First-principles data

Within r2SCAN, BaAu₄Al₄ (I4/m) is found to have a states at the Fermi level of 0.18 per eV per atom. Within r2SCAN, Zr₂Ni₄AlSb (P3̄m1) is found to have a states at the Fermi level of 0.55 per eV per atom. Ti₆MnCu (I4/mmm) was studied in r2SCAN, where its states at the Fermi level equals 0.83 per eV per atom. Hf2Ti3Si4 (P21/c) was studied in r2SCAN, where its states at the Fermi level equals 0.53 per eV per atom.